Simulation summary

Formula	Symmetry	Case	Functional	Theoretical VBM–CBM gap [eV]	experiment
Hf3ZrS8	R-3m	+3.6% uniaxial strain along [1-100], other dimensions held	LDA	1.0	-
strontium metatantalate (SrTa2O6)	C2/m	(100)-plane biaxial strain: +1.5%	r2SCAN	4.6	unstrained SrTa2O6 (orthorhombic, Pnma): band gap = 4.4 eV
HfTi7O16	P1	-1% uniaxial strain along [001]	evGW0@r2SCAN	4.2	-
MgPd5	C2/m	-	rMS-RPBEl	0.0	-
Cs2RbNbOF5	I4mm	-1% biaxial strain in the (100) plane	PBEsol	0.0	-
SrCaS2O8	R-3	+1.6% uniaxial strain along [0001], other dimensions held	PBEsol	6.0	-
AlNi2V	Fm-3m	-	HSE06	0.0	band gap = 0 eV (Heusler, a metal, no gap)
O6PbSr2Ti	R-3	-	GW (G0W0 from r2SCAN)	3.2	-
Al3MnNi2Y3	P-62m	(0001)-plane biaxial strain: -2.25%	WC	0.0	-
HfO6S2	P-3m1	-	r2SCAN+D3(BJ)	4.6	-
C3MoNTi3	R3m	-	HSE06	0.0	-
Ag3BrCl2Te6	P1	at a pressure of 3 GPa	HSE03	0.0	-